{"compound": "NiCu", "space_group": "Pmma", "method": "HSE12", "density of states within about 0.2 eV of the Fermi level [states/eV per atom]": 0.372, "mean Fermi velocity [10⁵ m/s]": 6.371}
{"compound": "PdZn2", "space_group": "Fm-3m, No. 225", "method": "r²SCAN+SOC", "density of states within about 0.2 eV of the Fermi level [states/eV per atom]": 0.297, "mean Fermi velocity [10⁵ m/s]": 11.34}
{"compound": "Ti3Ru4Al", "space_group": "R-3m, No. 166", "method": "DFT-PBEsol", "density of states within about 0.2 eV of the Fermi level [states/eV per atom]": 0.532}
{"compound": "kotulskite (palladium monotelluride)", "space_group": "P63/mmc, No. 194", "system": "uniaxially strained by -1.5% along [0001]", "method": "HISS", "density of states within about 0.2 eV of the Fermi level [states/eV per atom]": 0.371, "mean Fermi velocity [10⁵ m/s]": 7.143, "energy relative to the unstrained cell [meV/atom]": 1.773, "uniaxial stress, positive in tension [GPa]": -1.828}
{"compound": "RuPdSi", "space_group": "F-43m, No. 216", "method": "LDA (VWN)", "density of states within about 0.2 eV of the Fermi level [states/eV per atom]": 0.688, "mean Fermi velocity [10⁵ m/s]": 5.166}
{"compound": "NiCu3", "space_group": "Pm-3m, No. 221", "method": "DFT (LDA)", "density of states within about 0.2 eV of the Fermi level [states/eV per atom]": 0.535, "mean Fermi velocity [10⁵ m/s]": 4.864}
{"compound": "BaMg3La2", "space_group": "P4/mmm, No. 123", "system": "ε = -4.5% along [110], all other strain components zero", "method": "hybrid DFT (HSE06)", "density of states within about 0.2 eV of the Fermi level [states/eV per atom]": 0.798, "energy relative to the unstrained cell [meV/atom]": 14.13, "uniaxial stress, positive in tension [GPa]": -2.944}
{"compound": "HfTiMn4", "space_group": "F-43m", "method": "mBEEF", "remark": "doubtful", "density of states within about 0.2 eV of the Fermi level [states/eV per atom]": 0.777, "spin polarisation near the Fermi level [%]": 30.19, "largest spin moment on one atom [μB]": 1.307}
{"compound": "AgNiSb2", "space_group": "P-3m1, No. 164", "method": "vdW-DF3-opt2", "density of states within about 0.2 eV of the Fermi level [states/eV per atom]": 0.360, "mean Fermi velocity [10⁵ m/s]": 7.406}
{"compound": "MnCo5Ni2", "space_group": "I4/mmm, No. 139", "method": "AM05", "density of states within about 0.2 eV of the Fermi level [states/eV per atom]": 1.192, "spin polarisation near the Fermi level [%]": -41.66, "largest spin moment on one atom [μB]": 2.861}
{"compound": "PtNO2F6", "space_group": "Cmmm, No. 65", "system": "under an applied pressure of 4.5 GPa", "method": "optPBE-vdW", "density of states within about 0.2 eV of the Fermi level [states/eV per atom]": 0.663, "spin polarisation near the Fermi level [%]": -66.81, "largest spin moment on one atom [μB]": 0.440}
{"compound": "1T-tantalum diselenide", "space_group": "P-3m1, No. 164", "system": "uniaxially strained by -1% along [1-100]", "method": "r²SCAN+rVV10", "density of states within about 0.2 eV of the Fermi level [states/eV per atom]": 0.499, "mean Fermi velocity [10⁵ m/s]": 5.393, "energy relative to the unstrained cell [meV/atom]": 0.936, "uniaxial stress, positive in tension [GPa]": -1.422}
{"compound": "CdMg2OTe2", "space_group": "C222, No. 21", "method": "DFT-PBEsol", "density of states within about 0.2 eV of the Fermi level [states/eV per atom]": 0.054}
{"compound": "Sc4Se3S", "space_group": "Pm-3m, No. 221", "method": "revTPSS", "remark": "doubtful: the k-mesh, or the interpolation on it, may be too coarse", "density of states within about 0.2 eV of the Fermi level [states/eV per atom]": 0.551}
{"compound": "BaAuIn3", "space_group": "I4mm", "system": "+1% biaxial strain in the (110) plane", "method": "DFT-PBEsol", "density of states within about 0.2 eV of the Fermi level [states/eV per atom]": 0.401, "energy relative to the unstrained cell [meV/atom]": 1.462, "mean in-plane stress, positive in tension [GPa]": 0.818}
{"compound": "PtAu4", "space_group": "I4/m, No. 87", "system": "+1.5% equibiaxial strain in (100), other strain components zero", "method": "hybrid DFT (HSE06)", "density of states within about 0.2 eV of the Fermi level [states/eV per atom]": 0.269, "energy relative to the unstrained cell [meV/atom]": 8.092, "mean in-plane stress, positive in tension [GPa]": 4.795}
{"compound": "TiCoSi", "space_group": "P63mc", "method": "r²SCAN-L", "density of states within about 0.2 eV of the Fermi level [states/eV per atom]": 0.888}
{"compound": "WH", "space_group": "P63/mmc", "system": "-3% biaxial strain in the (0001) plane", "method": "hybrid DFT (HSE06)", "density of states within about 0.2 eV of the Fermi level [states/eV per atom]": 0.284, "mean Fermi velocity [10⁵ m/s]": 5.021, "energy relative to the unstrained cell [meV/atom]": 32.98, "mean in-plane stress, positive in tension [GPa]": -21.52}
{"compound": "BaCu2", "space_group": "Fd-3m, No. 227", "method": "r²SCAN+rVV10", "density of states within about 0.2 eV of the Fermi level [states/eV per atom]": 0.340}
{"compound": "Ca3Al", "space_group": "Pm-3m", "method": "DFT (LDA)", "remark": "doubtful", "density of states within about 0.2 eV of the Fermi level [states/eV per atom]": 1.455}
{"compound": "BaSr3Zn2", "space_group": "P4mm, No. 99", "method": "DFT-PBEsol", "density of states within about 0.2 eV of the Fermi level [states/eV per atom]": 0.820}
{"compound": "Y2ScInO", "space_group": "P4/mmm, No. 123", "method": "optB88-vdW", "density of states within about 0.2 eV of the Fermi level [states/eV per atom]": 0.705}
{"compound": "InBPSb", "space_group": "P21/m, No. 11", "method": "DFT (LDA)", "density of states within about 0.2 eV of the Fermi level [states/eV per atom]": 0.336}
{"compound": "nickel disulfide", "space_group": "P-3m1, No. 164", "method": "rVV10", "density of states within about 0.2 eV of the Fermi level [states/eV per atom]": 0.457, "mean Fermi velocity [10⁵ m/s]": 3.849}